Simulation summary

| Crystal | Case | Method | Remark | Length of the shortest adsorbate-to-surface C-Ir bond [Å] |
|---|---|---|---|---|
| CH2 on clean Ir(111) | coverage 0.98 per nm², intact | rev-vdW-DF2 | at best metastable, as a reacted form is lower in r2SCAN+rVV10 | 2.07 |